Relaxed structures from a DFT study of Re on Si's site at the 90° Shockley partial in Si (Fd-3m)

They can include metastable forms and reference structures, such as a clean host or a free molecule. Learned potentials proposed many of the starting structures, and made any amorphous part.

The defect in the dipole's cell (ReSi575, net moment 1 μB), relaxed in r2SCAN:
576
Lattice="18.8602 -18.9094 0.0129 21.0645 18.9094 -0.0214 0 0 15.3992" pbc="T T T"
Si 19.64 -16.15 0.023
Si 21.828 -15.349 0.022
Si 15.071 -12.998 0.015
Si 21.738 -12.992 0.014
Si 17.292 -12.203 0.018
Si 23.923 -12.163 0.011
Si 10.551 -9.866 0.017
Si 17.262 -9.837 0.012
Si 23.897 -9.822 0.006
Si 19.488 -9.052 0.01
Si 19.519 -6.691 0.009
Si 8.259 -5.884 0.011
Si 15.071 -5.895 0.004
Si 21.747 -5.902 0.005
Si 28.334 -5.945 0.007
Si 28.376 -3.603 0.003
Si 34.794 -3.617 0.004
Si 8.185 -3.511 0
Si 15.169 -3.528 0.003
Si 21.854 -3.543 0.005
Si 3.679 -2.758 0.024
Si 17.443 -2.754 0.003
Si 17.74 -0.405 0.011
Si 36.687 -0.412 -0.006
Si 1.081 0.396 0.039
Si 20.262 2.748 0.003
Si 34.008 2.709 0.014
Si 7.341 2.791 0.002
Si 13.745 2.896 0.015
Si 29.343 3.418 0.034
Si 22.513 3.542 0.003
Si 36.222 3.545 0.005
Si 15.954 3.609 0.005
Si 29.369 5.819 0.018
Si 16.015 5.945 0.008
Si 22.62 5.901 0.002
Si 31.614 6.642 0.001
Si 18.227 6.712 0.002
Si 24.865 6.674 0.005
Si 24.895 9.042 0.003
Si 11.643 9.066 -0.012
Si 18.248 9.058 0.006
Si 13.844 9.839 0.028
Si 20.456 9.85 0
Si 27.13 9.824 0.014
Si 20.421 12.206 0.001
Si 27.104 12.201 0.003
Si 16.013 12.955 -0.003
Si 22.631 12.994 -0.002
Si 22.536 15.353 -0.001
Si 18.096 16.136 0.003
Si 30.587 -2.841 0.064
Si 3.347 -0.399 0.086
Si 7.63 0.428 0.074
Si 13.817 12.177 0.058
Si 13.349 0.614 0.262
Re 31.211 -0.617 0.643
Si 11.136 0.618 1.254
Si 11.72 -3.424 1.806
Si 33.347 -0.587 1.795
Si 10.579 2.869 1.759
Si 16.322 -16.145 1.946
Si 18.524 -15.345 1.948
Si 18.424 -12.988 1.94
Si 25.027 -12.956 1.922
Si 13.905 -12.25 1.94
Si 20.631 -12.198 1.937
Si 13.897 -9.859 1.93
Si 20.598 -9.842 1.932
Si 27.191 -9.811 1.903
Si 16.136 -9.059 1.939
Si 29.41 -9.08 1.922
Si 9.433 -9.043 1.943
Si 22.806 -9.044 1.932
Si 29.402 -6.756 1.926
Si 16.168 -6.684 1.94
Si 22.834 -6.694 1.928
Si 9.436 -6.638 1.931
Si 18.415 -5.905 1.935
Si 25.05 -5.915 1.919
Si 11.687 -5.824 1.869
Si 25.144 -3.565 1.919
Si 18.52 -3.542 1.937
Si 20.771 -2.751 1.926
Si 27.367 -2.809 1.942
Si 14.057 -2.7 1.907
Si 27.667 -0.469 1.865
Si 21.051 -0.4 1.909
Si 23.325 0.387 1.858
Si 37.704 0.404 1.929
Si 23.627 2.736 1.913
Si 4.077 2.762 1.936
Si 16.968 2.758 1.934
Si 32.759 3.396 1.935
Si 19.195 3.547 1.93
Si 25.924 3.48 1.909
Si 6.228 3.61 1.906
Si 12.713 3.732 1.919
Si 32.732 5.807 1.923
Si 19.298 5.902 1.927
Si 25.994 5.859 1.917
Si 12.735 6.04 1.928
Si 14.949 6.745 1.932
Si 21.523 6.697 1.926
Si 8.345 6.774 1.86
Si 28.271 9.022 1.936
Si 14.951 9.074 1.943
Si 21.556 9.057 1.927
Si 23.782 9.844 1.925
Si 17.152 9.852 1.929
Si 17.115 12.195 1.93
Si 23.756 12.209 1.926
Si 19.308 12.991 1.927
Si 25.979 13.006 1.928
Si 19.209 15.341 1.925
Si 21.395 16.143 1.922
Si 21.077 18.502 1.933
Si 31.573 -5.923 1.993
Si 4.834 -3.536 1.952
Si 33.773 -2.868 1.97
Si 7.057 -2.706 1.958
Si 14.53 -0.372 2.008
Si 4.479 0.414 2.005
Si 16.748 0.404 1.958
Si 30.451 2.588 1.971
Si 28.257 6.619 1.955
Si 31.563 -3.557 2.091
Si 6.792 -0.34 2.109
Si 29.9 0.251 2.369
Si 11.233 -0.341 3.462
Si 34.313 0.362 3.748
Si 9.469 3.686 3.694
Si 26.091 -9.068 3.836
Si 12.777 -9.032 3.847
Si 26.093 -6.741 3.847
Si 12.793 -6.632 3.825
Si 21.853 -3.549 3.846
Si 24.082 -2.763 3.84
Si 10.659 -2.648 3.754
Si 24.317 -0.411 3.808
Si 36.6 -0.411 3.824
Si 26.548 0.348 3.759
Si 34.001 2.718 3.848
Si 13.686 2.784 3.825
Si 22.528 3.538 3.838
Si 36.221 3.542 3.845
Si 22.631 5.902 3.843
Si 9.452 6.011 3.762
Si 18.208 6.691 3.85
Si 24.88 6.678 3.838
Si 11.643 6.779 3.848
Si 18.237 9.041 3.849
Si 24.912 9.055 3.843
Si 27.147 12.249 3.847
Si 22.62 12.985 3.848
Si 22.518 15.342 3.847
Si 19.647 -16.146 3.873
Si 21.833 -15.342 3.872
Si 15.072 -13.004 3.862
Si 21.735 -12.992 3.863
Si 17.294 -12.209 3.864
Si 23.927 -12.194 3.857
Si 10.549 -9.874 3.863
Si 23.891 -9.851 3.853
Si 17.266 -9.845 3.859
Si 19.49 -9.058 3.857
Si 19.523 -6.699 3.854
Si 28.308 -6.036 3.853
Si 15.054 -5.869 3.863
Si 21.747 -5.904 3.852
Si 8.322 -5.805 3.864
Si 28.329 -3.73 3.864
Si 34.833 -3.621 3.907
Si 15.128 -3.492 3.868
Si 8.31 -3.389 3.856
Si 3.654 -2.767 3.867
Si 17.422 -2.742 3.863
Si 3.333 -0.406 3.874
Si 17.724 -0.392 3.918
Si 1.1 0.404 3.855
Si 13.431 0.427 3.899
Si 19.997 0.397 3.866
Si 20.275 2.748 3.85
Si 27.008 2.678 3.86
Si 7.296 2.894 3.857
Si 29.359 3.366 3.941
Si 15.902 3.558 3.854
Si 29.372 5.786 3.894
Si 15.992 5.911 3.855
Si 31.613 6.631 3.853
Si 11.638 9.1 3.853
Si 13.847 9.849 3.861
Si 20.445 9.839 3.851
Si 27.152 9.855 3.851
Si 13.826 12.183 3.882
Si 20.413 12.195 3.851
Si 16.024 12.953 3.871
Si 18.117 16.147 3.856
Si 30.451 -2.844 4.053
Si 7.702 0.603 4.125
Si 29.877 -0.61 4.616
Si 9.907 0.608 5.124
Si 27.67 -0.618 5.554
Si 10.446 2.853 5.627
Si 11.709 -3.434 5.739
Si 33.43 -0.429 5.749
Si 37.718 0.4 5.738
Si 8.357 6.749 5.712
Si 16.305 -16.152 5.797
Si 18.512 -15.355 5.799
Si 18.416 -12.996 5.793
Si 25.024 -12.944 5.795
Si 13.944 -12.204 5.786
Si 20.624 -12.207 5.79
Si 20.588 -9.852 5.786
Si 13.917 -9.829 5.772
Si 27.195 -9.828 5.757
Si 9.43 -9.05 5.788
Si 22.795 -9.061 5.778
Si 29.4 -9.063 5.79
Si 16.152 -9.046 5.782
Si 16.181 -6.679 5.777
Si 22.815 -6.716 5.779
Si 29.399 -6.741 5.798
Si 9.434 -6.648 5.785
Si 31.602 -5.994 5.837
Si 18.426 -5.904 5.778
Si 25.025 -5.947 5.772
Si 11.681 -5.832 5.763
Si 4.818 -3.552 5.783
Si 25.083 -3.613 5.776
Si 18.534 -3.545 5.775
Si 27.289 -2.902 5.769
Si 20.785 -2.751 5.773
Si 33.71 -2.793 5.799
Si 7.027 -2.709 5.772
Si 14.017 -2.694 5.816
Si 21.071 -0.402 5.78
Si 4.315 0.407 5.828
Si 16.59 0.409 5.841
Si 23.313 0.399 5.756
Si 23.609 2.748 5.769
Si 4.079 2.772 5.785
Si 16.956 2.751 5.779
Si 19.191 3.54 5.771
Si 25.887 3.516 5.763
Si 32.864 3.515 5.796
Si 6.236 3.63 5.801
Si 12.659 3.587 5.751
Si 12.704 5.932 5.757
Si 19.297 5.899 5.773
Si 25.978 5.883 5.77
Si 32.787 5.885 5.779
Si 28.238 6.643 5.79
Si 14.912 6.71 5.775
Si 21.525 6.687 5.769
Si 21.556 9.048 5.772
Si 28.263 9.036 5.777
Si 14.931 9.054 5.785
Si 17.145 9.815 5.778
Si 23.782 9.832 5.77
Si 17.122 12.154 5.78
Si 23.751 12.197 5.769
Si 19.306 12.987 5.776
Si 25.972 12.992 5.769
Si 19.222 15.344 5.779
Si 21.409 16.146 5.777
Si 21.115 18.51 5.762
Si 31.582 -3.673 5.903
Si 6.525 -0.374 5.885
Si 14.267 -0.333 5.944
Si 30.646 2.672 5.885
Si 31.246 0.372 6.207
Si 9.813 -0.373 7.31
Si 26.748 0.335 7.547
Si 10.408 -2.681 7.596
Si 24.437 -0.411 7.64
Si 34.516 0.369 7.643
Si 9.465 3.675 7.586
Si 9.442 5.998 7.639
Si 19.643 -16.15 7.725
Si 21.83 -15.348 7.723
Si 15.073 -12.995 7.718
Si 21.74 -12.991 7.715
Si 17.294 -12.201 7.719
Si 23.924 -12.162 7.712
Si 10.549 -9.864 7.717
Si 17.263 -9.836 7.713
Si 23.899 -9.82 7.706
Si 12.785 -9.051 7.698
Si 19.488 -9.052 7.71
Si 26.107 -9.039 7.682
Si 12.814 -6.666 7.675
Si 19.518 -6.691 7.709
Si 26.127 -6.699 7.696
Si 8.259 -5.884 7.709
Si 15.07 -5.895 7.704
Si 21.745 -5.902 7.704
Si 28.34 -5.932 7.718
Si 28.387 -3.588 7.725
Si 34.809 -3.633 7.698
Si 8.184 -3.51 7.699
Si 15.169 -3.528 7.702
Si 21.849 -3.543 7.705
Si 3.682 -2.759 7.725
Si 17.442 -2.754 7.7
Si 24.082 -2.754 7.697
Si 17.741 -0.404 7.707
Si 36.727 -0.411 7.685
Si 1.087 0.397 7.748
Si 19.981 0.399 7.686
Si 20.263 2.748 7.699
Si 27.022 2.693 7.661
Si 34.019 2.706 7.723
Si 7.34 2.79 7.702
Si 13.745 2.896 7.712
Si 29.332 3.431 7.731
Si 22.514 3.541 7.695
Si 36.227 3.55 7.712
Si 15.954 3.609 7.7
Si 29.362 5.827 7.713
Si 16.015 5.946 7.699
Si 22.62 5.9 7.698
Si 31.609 6.645 7.7
Si 11.647 6.74 7.679
Si 18.228 6.709 7.7
Si 24.865 6.673 7.697
Si 24.894 9.041 7.699
Si 11.644 9.062 7.685
Si 18.25 9.054 7.705
Si 13.849 9.827 7.72
Si 20.457 9.848 7.698
Si 27.13 9.823 7.704
Si 13.827 12.16 7.75
Si 20.423 12.203 7.7
Si 27.104 12.2 7.697
Si 16.022 12.941 7.694
Si 22.632 12.992 7.698
Si 22.539 15.352 7.701
Si 18.106 16.134 7.7
Si 3.351 -0.4 7.791
Si 7.628 0.427 7.774
Si 30.6 -2.851 7.86
Si 13.35 0.614 7.96
Si 31.148 -0.612 8.379
Si 11.136 0.616 8.953
Si 33.339 -0.607 9.404
Si 11.72 -3.422 9.505
Si 10.58 2.867 9.458
Si 18.525 -15.346 9.65
Si 18.423 -12.989 9.641
Si 25.025 -12.961 9.622
Si 13.897 -12.255 9.64
Si 20.63 -12.199 9.637
Si 13.893 -9.862 9.63
Si 20.597 -9.842 9.632
Si 27.187 -9.822 9.603
Si 16.133 -9.062 9.639
Si 29.405 -9.099 9.621
Si 9.431 -9.039 9.641
Si 22.805 -9.043 9.632
Si 29.4 -6.78 9.626
Si 16.166 -6.685 9.64
Si 22.832 -6.693 9.628
Si 9.435 -6.635 9.63
Si 18.412 -5.906 9.635
Si 25.047 -5.911 9.62
Si 11.687 -5.822 9.569
Si 25.136 -3.559 9.622
Si 18.515 -3.542 9.637
Si 33.75 -2.899 9.643
Si 20.765 -2.751 9.625
Si 27.353 -2.789 9.648
Si 14.058 -2.699 9.606
Si 21.039 -0.399 9.61
Si 27.598 -0.431 9.578
Si 23.306 0.392 9.56
Si 37.699 0.4 9.64
Si 23.617 2.741 9.612
Si 4.076 2.759 9.637
Si 16.968 2.761 9.632
Si 32.732 3.384 9.635
Si 19.197 3.546 9.629
Si 25.91 3.493 9.606
Si 6.227 3.606 9.606
Si 12.713 3.73 9.618
Si 32.721 5.8 9.622
Si 19.299 5.901 9.627
Si 25.987 5.869 9.616
Si 12.737 6.036 9.626
Si 28.246 6.638 9.646
Si 14.952 6.735 9.628
Si 21.524 6.695 9.624
Si 8.342 6.766 9.56
Si 28.266 9.034 9.631
Si 14.958 9.06 9.636
Si 21.556 9.055 9.626
Si 17.155 9.846 9.629
Si 23.782 9.842 9.624
Si 17.119 12.189 9.63
Si 23.756 12.207 9.626
Si 19.31 12.988 9.626
Si 25.98 13.003 9.626
Si 19.211 15.339 9.625
Si 21.396 16.142 9.624
Si 21.075 18.5 9.641
Si 16.324 -16.148 9.65
Si 31.592 -6.013 9.713
Si 4.834 -3.538 9.653
Si 7.057 -2.707 9.659
Si 14.532 -0.37 9.706
Si 4.478 0.412 9.71
Si 16.75 0.406 9.656
Si 30.379 2.65 9.716
Si 31.576 -3.689 9.788
Si 6.792 -0.341 9.811
Si 29.791 0.345 9.999
Si 11.235 -0.341 11.162
Si 34.225 0.326 11.433
Si 9.469 3.681 11.394
Si 26.088 -9.072 11.534
Si 12.777 -9.029 11.546
Si 26.09 -6.744 11.543
Si 12.793 -6.63 11.524
Si 28.305 -6.043 11.544
Si 21.844 -3.55 11.546
Si 24.068 -2.758 11.539
Si 10.66 -2.648 11.454
Si 24.287 -0.404 11.517
Si 36.546 -0.421 11.511
Si 26.503 0.372 11.468
Si 33.981 2.698 11.536
Si 13.687 2.785 11.525
Si 22.525 3.54 11.542
Si 36.206 3.528 11.541
Si 22.63 5.903 11.545
Si 9.451 6.005 11.461
Si 24.878 6.681 11.542
Si 11.643 6.769 11.547
Si 24.911 9.057 11.545
Si 27.147 12.25 11.548
Si 22.62 12.983 11.549
Si 22.517 15.34 11.548
Si 18.105 16.144 11.549
Si 19.647 -16.148 11.575
Si 21.832 -15.344 11.573
Si 15.063 -13.013 11.56
Si 21.734 -12.993 11.563
Si 17.287 -12.215 11.563
Si 23.926 -12.196 11.556
Si 10.548 -9.868 11.562
Si 23.889 -9.853 11.552
Si 17.262 -9.85 11.559
Si 19.487 -9.061 11.556
Si 19.519 -6.701 11.554
Si 15.054 -5.868 11.563
Si 21.742 -5.906 11.551
Si 8.323 -5.804 11.565
Si 28.328 -3.736 11.551
Si 34.816 -3.616 11.592
Si 15.128 -3.491 11.568
Si 8.311 -3.389 11.556
Si 3.654 -2.769 11.569
Si 17.421 -2.74 11.564
Si 3.329 -0.409 11.579
Si 17.723 -0.39 11.619
Si 1.094 0.401 11.562
Si 13.433 0.427 11.599
Si 19.995 0.397 11.571
Si 20.274 2.748 11.552
Si 26.979 2.702 11.565
Si 7.296 2.891 11.557
Si 29.307 3.448 11.646
Si 15.904 3.557 11.555
Si 29.351 5.838 11.599
Si 15.993 5.91 11.557
Si 31.607 6.638 11.552
Si 18.209 6.69 11.551
Si 18.237 9.041 11.552
Si 11.639 9.088 11.552
Si 13.86 9.803 11.567
Si 20.446 9.838 11.552
Si 27.151 9.857 11.553
Si 13.849 12.121 11.59
Si 20.412 12.194 11.553
Si 16.021 12.952 11.565
Si 30.46 -2.867 11.715
Si 7.705 0.601 11.826
Si 29.882 -0.613 12.196
Si 9.909 0.608 12.825
Si 27.681 -0.621 13.209
Si 10.447 2.852 13.327
Si 11.71 -3.433 13.439
Si 27.285 -2.902 13.448
Si 37.673 0.39 13.433
Si 8.356 6.744 13.411
Si 16.298 -16.157 13.491
Si 18.506 -15.359 13.496
Si 18.412 -13 13.491
Si 25.022 -12.947 13.495
Si 13.941 -12.205 13.484
Si 20.621 -12.21 13.489
Si 20.586 -9.854 13.484
Si 13.916 -9.829 13.47
Si 27.191 -9.834 13.454
Si 22.794 -9.062 13.476
Si 29.397 -9.075 13.486
Si 9.43 -9.048 13.489
Si 16.151 -9.047 13.481
Si 29.392 -6.756 13.488
Si 16.181 -6.679 13.477
Si 22.813 -6.716 13.476
Si 9.434 -6.647 13.486
Si 31.602 -6.039 13.518
Si 18.425 -5.904 13.478
Si 25.022 -5.946 13.467
Si 11.681 -5.831 13.463
Si 4.818 -3.554 13.484
Si 25.078 -3.611 13.467
Si 18.532 -3.545 13.476
Si 20.783 -2.751 13.476
Si 33.693 -2.801 13.492
Si 7.027 -2.71 13.473
Si 14.018 -2.694 13.517
Si 33.34 -0.453 13.467
Si 21.068 -0.401 13.489
Si 4.318 0.406 13.527
Si 16.589 0.41 13.543
Si 23.309 0.401 13.472
Si 30.611 2.722 13.54
Si 4.079 2.77 13.485
Si 16.956 2.752 13.482
Si 23.603 2.751 13.477
Si 19.191 3.54 13.474
Si 25.879 3.522 13.478
Si 32.852 3.514 13.484
Si 6.236 3.627 13.501
Si 12.66 3.586 13.452
Si 12.704 5.931 13.46
Si 19.296 5.899 13.475
Si 25.976 5.889 13.477
Si 32.784 5.886 13.473
Si 14.915 6.702 13.484
Si 21.525 6.688 13.472
Si 28.232 6.66 13.507
Si 14.934 9.043 13.5
Si 21.556 9.048 13.474
Si 28.26 9.046 13.486
Si 17.143 9.821 13.479
Si 23.782 9.832 13.472
Si 17.116 12.164 13.481
Si 23.751 12.197 13.471
Si 19.303 12.989 13.477
Si 25.972 12.991 13.472
Si 19.211 15.346 13.478
Si 21.4 16.145 13.476
Si 21.088 18.507 13.461
Si 31.589 -3.729 13.554
Si 6.527 -0.375 13.586
Si 14.266 -0.332 13.645
Si 31.142 0.417 13.855
Si 9.814 -0.373 15.01
Si 26.799 0.319 15.239
Si 10.408 -2.681 15.296
Si 24.467 -0.413 15.338
Si 9.465 3.677 15.286
Si 9.442 6 15.339
Si 12.786 -9.052 15.397
Si 26.105 -9.042 15.38
Si 12.815 -6.666 15.374
Si 26.121 -6.704 15.39
Si 24.09 -2.754 15.395
Si 19.98 0.399 15.392
Si 34.448 0.361 15.35
Si 27.035 2.682 15.361
Si 11.646 6.743 15.38
